Crystal & Case & Method & Remark & Isotropic ²⁹Si hyperfine coupling a [MHz] & Axial ²⁹Si hyperfine coupling b (A∥ = a + 2b) [MHz] \\
\hline
c-silicon & Sb_{Si}–C_{i} center, charge 0, spin 1/2, about Cs symmetry, nucleus: Si with 1 C at 1.77 Å and 2 Si at 2.29 Å, with the most spin & r2SCAN on HSE06 geometries & the isotropic part lacks core polarization & -149 & -41.5 \\